Calculated properties

| crystal | system | method | remark | isotropic ²⁹Si hyperfine coupling a [MHz] | axial ²⁹Si hyperfine coupling b (A∥ = a + 2b) [MHz] |
|---|---|---|---|---|---|
| diamond cubic Si | Cr_i center, charge +1, spin 5/2, about Td symmetry, nucleus: Si with 4 Si at 2.33 to 2.35 Å, 4.8 Å from the atom with the most spin, mean of 4 alike | DD-PBE0 on HSE06 geometries | the isotropic part lacks core polarization | -3.55 | -0.34 |